DFT results

MgBi (C2/m) by r2SCAN+rVV10 -> R(450 nm) 46 %, R(550 nm) 47 %, R(633 nm) 58 %, R(650 nm) 60 %
C₁₂H₁₀Cl₂N₆O₈ (P1̄) by r2SCAN+rVV10 -> shortest H–N bond length 1.04 angstrom, shortest C–H bond length 1.08 angstrom, shortest N–N bond length 1.31 angstrom, shortest C–N bond length 1.33 angstrom, shortest O–Cl bond length 1.44 angstrom
FeCl6 (P-1) by r2SCAN+U+rVV10 -> E_form -0.51 eV/atom
HT-TbTiGe by r²SCAN -> imaginary dielectric function ε_2 (interband only) at 3 eV 11, imaginary dielectric function ε_2 (interband only) at 5 eV 8.7